Simulation summary

We ran DFT-PBEsol on an I substitutional on Se (I_Se) (next to 3 Mn and 1 Ti) in Mn2TiSe4 [#1] (1 in 20) and found that its substitution energy is 1.02 eV.
We ran DFT-HSE06 on Ti substituting for In in InGaAlN3 [P63mc] (1 in 8) (remark: doubtful) and found that its total magnetic moment per cell is 0.500 μ_B and its max. atomic spin moment ms is 0.272 μ_B.
We ran DFT-r2SCAN on a B substitutional on N (B_N) in AgNCO [#148] (1 in 12) (remark: doubtful: the cell isn't fully relaxed) and found that its substitution energy is -0.23 eV.
We ran DFT-r2SCAN on the (0001) facet of ZrCu3 [#194] (10.4 Å film) and found that its electronic density of states near the Fermi level (within about 0.2 eV) is 0.727 states/eV per atom.
When the (11-20) surface of Na2Li2CaBi2 [R-3m] (7.4 Å film) is calculated with HSE12, the electron affinity (EA) is 3.05 eV.
We ran DFT-HSE06 on a Co substitutional on Ni (Co_Ni) in Nb5Ni4P4 [#2] (1 in 8) and found that its electronic density of states near the Fermi level (within about 0.4 eV) is 0.330 states/eV per atom.
We ran DFT-r2SCAN on the (110) surface of Nb3In [P4/mmm] (4.8 Å film) and found that its γ_surf is 1.79 J m-2.
When the neutral Si vacancy (V_Si) (site 6 of 8) in Ir3PtNi4Si8 [#6] (32-atom cell) is calculated with DFT-r2SCAN, the electronic density of states near the Fermi level (within about 0.4 eV) is 0.309 states/eV per atom.
When the (100) facet of SrLaGaO4 [#107] (7.7 Å film) is calculated with DFT-HSE06, the average nearest-neighbor distance is 2.097 Å, the geometric slab thickness excluding atomic radii is 6.173 Å and the shortest interatomic distance is 1.889 Å.
When the neutral Mg vacancy (V_Mg) in MgY2Cu2 [#127] (30-atom cell) is calculated with DFT (LDA), the electronic density of states near the Fermi level (within about 0.4 eV) is 0.861 states/eV per atom.
We ran DFT-r2SCAN on a P substitutional on B (P_B) in Mg2B [#12] (1 in 18) and found that its cell length a is 5.469 Å, its unit-cell parameter b is 3.157 Å, its c lattice constant is 11.26 Å, its average nearest-neighbor distance at the 3-coordinate dopant site is 1.940 Å and its change in cell volume per atom is 1.455 %.
We ran HSE06+D3(BJ) on Hf2Zr2SnS10 [#12] and found that its computed direct gap Eg,dir is 1.994 eV and its hole effective mass (harmonic mean over directions) is 0.812 m_e.